Simulation summary

Crystal, Symmetry, Case, Theory, Density of states within about 0.4 eV of the Fermi level [states/eV per atom], Spin polarisation near the Fermi level [%], Net spin moment of the cell [μB], Largest spin moment on one atom [μB]
tetragonal Rh2PtNi, P4/mmm, "Fe_Ni, site fraction 1/8", PBEsol, 1.413, -12.05, 15.22, 2.983